First-principles data

Crystal; Symmetry; Functional; Result
TlTaWO6; Ima2; r2SCAN + spin-orbit coupling; "valence-band spin splitting 15 meV; conduction band spin-splitting energy 53 meV"
Al3 Co1 Cu1 Hf3 Rh1; P-6; r2SCAN; "Co-projected spin moment magnitude from a calculation with spin-orbit coupling 0.92 μB; total spin magnetic moment with spin-orbit coupling 0.46 μB per formula unit"
YSc2Fe9; R-3m; r2SCAN; "V_zz(Y) 5.77 ×10²¹ V/m²; Y-site field-gradient asymmetry parameter 0.00; V_zz(Sc) 0.51 ×10²¹ V/m²; Sc-site field-gradient asymmetry parameter 0.00; magnitude of C_Q(Sc) 2.72 MHz; highest NQR transition frequency for Sc 0.582 MHz"
F8 Li2 Pd1 Rh1; Cmmm; r2SCAN; "Pd 4d electron count per atom (filled states) 8.0; occupied Pd 4d band centre relative to the VBM -3.46 eV; Rh 4d electron count per atom (filled states) 7.0; occupied Rh 4d band centre relative to the VBM -2.05 eV; F 2p electron count per atom (filled states) 5.6; occupied F 2p band centre relative to the VBM -4.45 eV"